DFT results

According to DFT (PBEsol), CIrV2 (P63/mmc, no. 194) has a density of states within about 0.2 eV of the Fermi level of 0.616 states/eV per atom, a shear modulus (Hill average) of 166.8 GPa, a Young's modulus (Hill average) of 421.7 GPa, an elastic constant C11 of 525.7 GPa, an elastic constant C12 of 177.4 GPa and an elastic constant C13 of 171.5 GPa.

At the HSE06 hybrid DFT level, Cd3MgSe3Te (P3m1, no. 156) shows a calculated band gap of 1.17 eV.